optB88-vdW predicts that the (11-20) surface of BaSrPt2Ga2 [P-3m1] (8.7 Å film) (remark: doubtful: it includes the strain energy of another functional's geometry) has a surface energy of 0.87 J/m2.

r2SCAN+D3(BJ) gives a neutral vanadium vacancy defect (Va_V) (site 1 of 2) in VSe2 (vanadium diselenide) [P6_3/mmc] (36-atom cell) a density of states within about 0.4 eV of the Fermi level of 0.458 states/eV per atom, a spin polarisation near the Fermi level of 24.37 %, a net spin moment of the cell of 9.02 μB and a largest spin moment on one atom of 1.238 μB.

HSE06 predicts that a (101) film of Pd4Si (about 9 Å thick, with Ag for the outermost Pd) has a calculated band gap of 0.00 eV.

PBEsol predicts that the (001) surface of TlMnCl3 [Pnma] (21.7 Å film) has an electron affinity of 3.74 eV.

HSE06 predicts that Fe2SnZr [Fm-3m] has a lattice constant a of 6.173 Å, a density of 9.082 g/cm³, a mean distance to the nearest neighbour of 2.673 Å and a mean distance from Zr to its 8 nearest neighbours of 2.673 Å.

r²SCAN gives Al3Ga4Sb7 [P1] a calculated widest gap near the Fermi level of 1.051 eV and a calculated gap between filled and empty levels of 1.051 eV.

r2SCAN+SOC predicts that Nb replacing Hf (NbHf) (next to 12 Al, 1 Hf and 3 Ti) in ordered Hf0.75Ti0.25Al2 [R3m] (1 in 12) (remark: doubtful: it includes the strain energy of another functional's geometry) has a substitution energy of 0.53 eV.

v2-sregTM predicts that a (100)-oriented GeNi5 surface [Cmmm] (7.1 Å film) has a magnetic moment of 0.29 μB/atom.

r²SCAN gives the (001) surface of Mn6FeCo5 [Immm] (11.9 Å film) a density of states within about 0.2 eV of the Fermi level of 0.788 states/eV per atom, a spin polarisation near the Fermi level of 17.38 % and a largest spin moment on one atom of 3.738 μB.

r²SCAN predicts that VIn2Ga2 [Fmmm] has a volume of 22.0 Å³/atom.

vdW-DF-C09 gives a neutral Al vacancy defect (VAl) (next to 8 Ru) in Al8CoRu7 [Cmmm] (32-atom cell) a density of states within about 0.4 eV of the Fermi level of 0.866 states/eV per atom.

PET-OMat-S (machine-learned potential) predicts that As substituting for S in Mg2Cd2STe3 [Pm] (1 in 4) has a substitution energy of 1.80 eV.

r²SCAN predicts that BaGa6Ir [P4/mmm] has a lattice constant a of 4.406 Å and a lattice constant c of 8.255 Å.

AM05 gives a neutral Sn vacancy defect (VSn) in ordered YCuGe0.5Sn0.5 [P3m1] (24-atom cell, from the pure elements) (remark: doubtful: it includes the strain energy of another functional's geometry) a formation energy of 3.18 eV.

HSE06 gives Rh2Sn [Pnma] (remark: doubtful: it includes the strain energy of another functional's geometry) a formation energy of -0.55 eV/atom.

optPBE-vdW gives neutral B at an interstitial site (B_i) in Ag4GaSn [C2/m] (24-atom cell) a density of states within about 0.4 eV of the Fermi level of 0.302 states/eV per atom.

HSEsol gives a freestanding sheet of PtSe4V (remark: doubtful) an electron affinity of 4.65 eV.

PBEsol predicts that a (10-10)-oriented Ga5Sr surface [P6/mmm] (11.8 Å film) has a work function of 4.14 eV.

HSE06 gives a neutral Y vacancy defect (VY) (12-fold site) in Bi2GaY6 [P-62m] (27-atom cell, from the pure elements) (remark: doubtful: it includes the strain energy of another functional's geometry) a formation energy of 1.60 eV.

optB88-vdW gives K2Pd3Te4 [Fmmm] a formation energy of -0.57 eV/atom.

r²SCAN predicts that a neutral Fe vacancy defect (VFe) (site 3 of 6) in CoFe6Ni4Pt [Cm] (36-atom cell, from the pure elements) has a formation energy of 1.68 eV.

r2SCAN+SOC gives a (10-10)-oriented HfNb2Ta2 surface [R-3m] (10.9 Å film) a work function of 3.70 eV.

PBEsol gives a neutral Se vacancy defect (VSe) in AlLi2Se4Tl [I-4] (32-atom cell, from the pure elements) a formation energy of 1.87 eV.

LDA predicts that the neutral Al self-interstitial (Al_i) in Al3Ga3N5P [Cm] (36-atom cell, from the pure elements) (remark: doubtful: it includes the strain energy of another functional's geometry) has a formation energy of 3.77 eV.